SrMg$_6$La$_5$ in #71, (100) facet, 8.3 Å film | vdW-DF3-opt1 | work function 3.3 eV